DFT results

Formula	Case	Theory	Remark	Result
a-Ga-Zn-O (cation ratio Ga:Zn = 5:1)	Ga atom (neighbours O at 1.85, 1.91 and 1.92 Å; nearest metal Zn at 2.86 Å; 1.63 Å from the defect) with the most spin in its sphere at an O vacancy (charge +1; the missing O was bonded to 3 Ga; nearest metals Ga at 1.6 Å, Ga at 2.7 Å, Ga at 2.8 Å, Ga at 3.1 Å and Ga at 3.4 Å)	HSE06 on r²SCAN geometries	a learned potential made the glass; this form is never the stable one in HSE06	s contribution to the local spin moment in the PAW sphere 0.208 electrons; p contribution to the atom's net spin in its projector augmented-wave (PAW) sphere 0.137 electrons; spin-up minus spin-down d occupation in the atom's PAW sphere 0.001 electrons
Sc–Cu pair (neutral atoms, isolated)	lowest electronic state found, classical scattering, repulsive part of the potential, vs. center-of-mass energy	scalar-relativistic r²SCAN	not checked against measurements	transport cross-section σtr at E = 100 eV 3.17 Å²; transport cross-section σtr at E = 300 eV 1.91 Å²; transport cross-section σtr at E = 1000 eV 1.02 Å²; transport cross-section σtr at E = 3000 eV 0.519 Å²